First-principles data

At the SOGGA level, intermetallic FeNi5 in No. 123 shows a near-Fermi-level density of states (DOS, window half-width ≈ 0.2 eV) of 1.317 states/eV per atom, a spin polarisation near the Fermi level of -73.16 % and a maximum atom-resolved spin moment of 2.621 Bohr magnetons.
At the MS-PBEl level, HfTi2Se (hafnium titanium selenide) in No. 63 shows a near-Fermi-level density of states (DOS, window half-width ≈ 0.2 eV) of 0.671 states/eV per atom.
At the r²SCAN level, Ti2RuNi2Al5 in P4/mmm shows a near-Fermi-level density of states (DOS, window half-width ≈ 0.2 eV) of 0.546 states/eV per atom.
According to r2SCAN+SOC, a (010)-oriented surface of intermetallic Ba2SrPd in No. 71 (film thickness 6.1 Å) has a near-Fermi-level density of states (DOS, window half-width ≈ 0.2 eV) of 0.983 states/eV per atom.
At the HSE06 level, the (111) surface of V in Im-3m (7.7 Å film) shows a near-Fermi-level density of states (DOS, window half-width ≈ 0.2 eV) of 0.872 states/eV per atom.
According to GGA-PBEsol, a (101)-oriented surface of Zr4AlAs (zirconium aluminum arsenide) in No. 124 (film thickness 6.3 Å) has a near-Fermi-level density of states (DOS, window half-width ≈ 0.2 eV) of 1.149 states/eV per atom.
At the optB88-vdW level, a (100)-oriented surface of intermetallic Mg2Pd2In3 in No. 12 (film thickness 13.7 Å) (remark: doubtful) shows a near-Fermi-level density of states (DOS, window half-width ≈ 0.2 eV) of 0.470 states/eV per atom.
At the GGA-PBEsol level, a (100)-oriented surface of intermetallic Mg3Au2Zn2 in No. 65 (film thickness 10.1 Å) (remark: doubtful) shows a near-Fermi-level density of states (DOS, window half-width ≈ 0.2 eV) of 0.333 states/eV per atom.
At the rev-vdW-DF2 level, a (001)-oriented surface of intermetallic Pt4In in No. 74 (film thickness 13.9 Å) shows a near-Fermi-level density of states (DOS, window half-width ≈ 0.2 eV) of 0.825 states/eV per atom.
At the r²SCAN level, a (11-20)-oriented surface of V2RhC (vanadium rhodium carbide) in No. 160 (film thickness 7.1 Å) shows a near-Fermi-level density of states (DOS, window half-width ≈ 0.2 eV) of 0.906 states/eV per atom.
According to HSE06, a (001)-oriented surface of intermetallic Hf5NbRu6 in No. 71 (film thickness 13.6 Å) has a near-Fermi-level density of states (DOS, window half-width ≈ 0.2 eV) of 0.401 states/eV per atom.
According to LDA, a (11-20)-oriented surface of Sc2BiTe (scandium bismuth telluride) in No. 166 (film thickness 6.2 Å) has a near-Fermi-level density of states (DOS, window half-width ≈ 0.2 eV) of 0.611 states/eV per atom.